We ran r2SCAN+rVV10 on VW2Se4S2 (P3m1) and found that its nearest-neighbour V–S distance is 2.38 Å and its nearest-neighbour W–Se distance is 2.52 Å.
When orthorhombic rubidium yttrium fluoride (Rb$_2$YF$_5$) (#62) is calculated with r2SCAN meta-GGA, the nearest-neighbour Y–F distance is 2.18 Å and the nearest-neighbour Rb–F distance is 2.75 Å.
We ran r2SCAN meta-GGA on La2RuRh3Ge4 (P-4m2) and found that its nearest-neighbour Rh–Ge distance is 2.44 Å, its nearest-neighbour Ru–Ge distance is 2.44 Å and its nearest-neighbour La–Ge distance is 3.28 Å.
We ran r2SCAN meta-GGA on orthorhombic Ir$_2$Al$_5$ intermetallic (#66) and found that its nearest-neighbour Ir–Al distance is 2.52 Å.
We ran r2SCAN meta-GGA on tetragonal YMg$_2$Ag$_2$ intermetallic (#139) and found that its Ag–Ag nearest-neighbor distance is 2.68 Å, its nearest-neighbour Mg–Ag distance is 2.78 Å and its nearest-neighbour Y–Ag distance is 3.24 Å.
We ran r2SCAN meta-GGA on hexagonal Gd$_3$CuGeS$_7$ (#173) and found that its nearest-neighbour Ge–S distance is 2.18 Å, its nearest-neighbour Cu–S distance is 2.23 Å and its nearest-neighbour Gd–S distance is 2.77 Å.
We ran r2SCAN+rVV10 on hexagonal calcium lead phosphide (CaPb$_2$P$_2$) (#194) and found that its nearest-neighbour Pb–P distance is 2.75 Å and its nearest-neighbour Ca–P distance is 2.92 Å.
We ran r2SCAN meta-GGA on orthorhombic MnIr$_5$Al$_6$ intermetallic (#65) and found that its nearest-neighbour Mn–Al distance is 2.53 Å and its nearest-neighbour Ir–Al distance is 2.55 Å.
When monoclinic hafnium nickel palladium arsenide (Hf$_3$NiPd$_3$As$_4$) (#6) is calculated with r2SCAN meta-GGA, the nearest-neighbour Ni–As distance is 2.40 Å, the nearest-neighbour Pd–As distance is 2.45 Å and the nearest-neighbour Hf–As distance is 2.63 Å.
We ran r2SCAN+U on triclinic RbMn(PO$_4$)$_2$ (#2) and found that its nearest-neighbour P–O distance is 1.50 Å, its nearest-neighbour Mn–O distance is 1.88 Å and its nearest-neighbour Rb–O distance is 2.95 Å.
We ran r2SCAN meta-GGA on hexagonal Sc$_6$Fe$_5$Al$_7$ intermetallic (#193) and found that its Fe–Fe nearest-neighbor distance is 2.41 Å, its nearest-neighbour Fe–Al distance is 2.53 Å and its nearest-neighbour Sc–Al distance is 2.99 Å.
We ran r2SCAN meta-GGA on Zr2Nb2Ru (I4/mmm) and found that its Nb–Nb nearest-neighbor distance is 2.77 Å and its nearest-neighbour Zr–Ru distance is 2.84 Å.
We ran r2SCAN meta-GGA on trigonal barium ytterbium molybdenum oxide (Ba$_3$Yb$_2$MoO$_9$) (#164) and found that its nearest-neighbour Mo–O distance is 1.93 Å, its nearest-neighbour Yb–O distance is 2.12 Å and its nearest-neighbour Ba–O distance is 2.90 Å.
When Sn5AsP4 (Immm) is calculated with r2SCAN meta-GGA, the nearest-neighbour Sn–P distance is 2.76 Å and the nearest-neighbour Sn–As distance is 2.79 Å.
We ran r2SCAN+rVV10 on monoclinic C$_8$H$_{14}$O$_{10}$ (#14) and found that its nearest-neighbour H–O distance is 0.98 Å, its nearest-neighbour C–H distance is 1.09 Å and its nearest-neighbour C–O distance is 1.22 Å.
We ran r2SCAN meta-GGA on tetragonal La$_2$AgAu$_3$Al$_4$ intermetallic (#115) and found that its nearest-neighbour Au–Al distance is 2.54 Å, its nearest-neighbour Ag–Al distance is 2.62 Å and its nearest-neighbour La–Al distance is 3.39 Å.